Simulation summary

Ge diffusion in bulk fcc Cu | RPBE (remark: the same calculation in r2SCAN missed its lab check) | activation energy including any defect formation 1.52 eV
bare C54-TiSi2(001), reaction [C2H3O2]* + Ru(tmm)(CO)3 → [C2H3O2]Ru(tmm)(CO)2* + CO (Ru(tmm)(CO)3 = tricarbonyl(trimethylenemethane)ruthenium) at a full inhibitor layer of acetic acid (bound by AcOH → C2H3O2* + H*; 3.2 per nm²), less one molecule per cell,, 1.57 nm² cell, gas at 10 Pa | transition-state theory on r2SCAN+rVV10 (remark: not checked against measurements; an unconfirmed saddle; the slab has a lower form; with estimated vibrations) | log10 of the net rate per site in s⁻¹, ignoring competing reactions (150 °C) -8.7 | log10 of the net rate per site in s⁻¹, ignoring competing reactions (250 °C) -7.5 | log10 of the net rate per site in s⁻¹, ignoring competing reactions (350 °C) -6.6
an interstitial H2 molecule in amorphous In-Ga-Zn oxide (In:Ga:Zn = 3:2:1), mean over sites beside voids, Fermi level at the conduction band minimum, against H2 gas | HSE (remark: a learned potential made the glass; not checked against measurements) | formation energy (charge 0, where H2 stays whole) 0.28 eV
clean CoSi2(111) surface with Si–Co–Si trilayer termination, F atom (in F5W; bonded to W; one of 3 alike) of reacted WF6 (split into F5W (on Co and Si) and F (on Si)), surface coverage 0.91 nm⁻² | r2SCAN ΔSCF on r2SCAN+rVV10 geometries (remark: its lab check passed, but had no case like this; other products may be lower) | core-level F 1s binding energy (from the Fermi level, calibrated to one measured line) 684.88 eV
6-layer WS2 with AbA BcB CaC AbA BcB CaC stacking, stacking listed bottom to top, anions in uppercase | HSE06 on r2SCAN+rVV10 geometries (remark: not checked against measurements) | computed band gap 1.56 eV
adsorbed Li atom (Li_ad) on free-standing monolayer 1T-PtSe2 | HSE (remark: not checked against measurements) | binding energy of the free neutral atom to the sheet (positive if bound) 1.99 eV
gas-phase DEA reaction RuO3F2 + e⁻ → RuO3F⁻ + F | ωB97M-V//ωB97X-D3(BJ) (remark: not checked against measurements; unsure, as CCSD(T) disagrees; spin-contaminated) | thermochemical threshold energy at 0 K -2.07 eV
(100) crystal plane of beta-phase ZrF4, as a surface, top Zr atom (originally bonded to 6 F) carrying 1 CH3CN, periodic surface cell, 1.54 nm² in area | r2SCAN+rVV10 | Bader charge of the Zr atom 2.89 e | total Bader charge of the ligands 0.11 e | outward displacement of the Zr atom 0.01 Å | length of the Zr atom's shortest bond to the surface 2.07 Å | number of the Zr atom's remaining bonds to the surface 5